Formula; System; Theory; Remark; Thermodynamic charge-state transition energy (+2/+1) measured from the valence band top of amorphous Si3N4 [eV]; Thermodynamic charge-state transition energy (+1/-1) measured from the valence band top of amorphous Si3N4 [eV]
missing O atom near the SiO2-on-Si3N4 interface; d = 4.1 Å from interface 2 into a-SiO2, local coordination 2 × Si; TASK; "one site in one model; not converged with the cell's size; the same calculation in HSE06 missed its lab check"; 0.69; 1.43